LDA predicts that an SnS-type monolayer of SnSiSSe (Si and S above, Sn and Se below) (relaxed from a polar start) (remark: not checked against measurements; another form is lower than the polar one) has a valence band maximum relative to the vacuum above of -5.438 eV and a conduction band minimum relative to the vacuum above of -4.892 eV.